DFT-PBE predicts that Mn3IrAl3Sn in P-6m2, no. 187 (under biaxial strain of -0.8% in the (0001) plane) has a lattice parameter a of 5.342 Å, a c lattice constant of 4.582 Å, a crystal density of 8.165 g/cm³, an average nearest-neighbor distance of 2.633 Å, a minimum first-shell coordination distance d_min of Ir of 2.671 Å and a distance from Ir to its farthest first-shell neighbor of 2.754 Å. DFT-PBEsol gives ScGa2AlN4 in P-42m, no. 111 (under biaxial strain of -0.5% in the (001) plane) a lattice parameter a of 4.556 Å, a c lattice constant of 4.544 Å, a crystal density of 4.707 g/cm³, an average nearest-neighbor distance of 1.940 Å, a minimum first-shell coordination distance d_min of N of 1.908 Å and a distance from N to its farthest first-shell neighbor of 2.052 Å.